First-principles data

| crystal | symmetry | case | theory | remark | density of states within about 0.2 eV of the Fermi level [states/eV per atom] | mean Fermi velocity [10⁵ m/s] |
|---|---|---|---|---|---|---|
| AgNiIn2 | P3m1 | at 16 GPa | DFT-PBEsol | doubtful: the k-mesh, or the interpolation on it, may be too coarse | 0.438 | 6.256 |